La₆AuGa in C2/m, germanium-on-gallium substitution, 1/4 substitution | r²SCAN | substitution energy E_sub: -0.51 eV
Ba₃Ga₂Ge₂ in Immm, (010)-oriented surface, film thickness 5.0 Å | r²SCAN | surface energy per unit area: 0.71 J/m^2
Sr₂PoS in P4/mmm | r2SCAN+D3(BJ)-ATM | largest normal-mode wavenumber at the simulation cell's Brillouin-zone center: 166.7 1/cm | ΔE_mix vs. Fm-3m SrPo and Fm-3m SrS: 152.4 meV/atom
Sc3In2Ga2N7 in R3m, As substituting for N (site 6 of 7), 3.57% As | HSE | calculated maximum bandgap in the neighbourhood of the Fermi energy: 1.913 eV | calculated electronic gap between occupied and empty levels: 1.913 eV
BaPd₄BiP₂ in P4/mmm, neutral antisite palladium on the phosphorus sublattice, 32 atoms/cell | HSE | average DOS within approximately ±0.4 eV of the Fermi level: 0.472 states/eV per atom
CsY₂F₇ in Cmmm, oxygen-on-fluorine substitution (site 2 of 3), 1/21 substitution | r²SCAN | net spin magnetization integrated over the cell: 1 Bohr magnetons | highest spin magnetic moment among all atomic sites: 0.898 Bohr magnetons
Sc₂Ag₃ in I4/mmm, (110)-oriented surface, film thickness 9.8 Å | HSE | average DOS within approximately ±0.2 eV of the Fermi level: 0.581 states/eV per atom
Ba₄CaTe₅, (11-20) surface slab, roughly 10 Å in thickness, a {110} face of the cubic parent, outermost barium substituted with strontium | r²SCAN | ionization potential (IP): 4.50 eV
SrNiIn in Pnma | HSE (remark: doubtful: it includes the strain energy of another functional's geometry) | formation enthalpy: -0.26 eV atom⁻¹
LaTa2Fe3 in P4/mmm, (110) surface, 6.4 Å film | GGA-PBEsol | work function: 3.63 eV
ZrNiCuAl in F-43m | EAM (force field) (remark: without LO-TO splitting) | ω_max(Γ): 240 1/cm
UOTe in P4/nmm, neutral vacant uranium site, 24 atoms/cell | HSE (remark: doubtful) | average DOS within approximately ±0.4 eV of the Fermi level: 0.265 states/eV per atom | spin polarisation near the Fermi level: 6.30 %
ScV₃Ru₄ in P4/mmm | r²SCAN | calculated band gap Eg: 0.00 eV
LuF₃ in Pm-3m, neutral interstitial lithium atom, 32 atoms/cell | vdW-DF-C09 | net spin magnetization integrated over the cell: 1 Bohr magnetons | highest spin magnetic moment among all atomic sites: 0.122 Bohr magnetons
LaOsGe₃ in I4mm | r2SCAN+D3(BJ) | atomic volume: 19.9 A^3/atom
RbCu₂Br₃ in Cmcm | HSE | length of lattice vector a: 10.11 Å | unit cell dimension b: 13.18 Å | lattice parameter c: 5.405 Å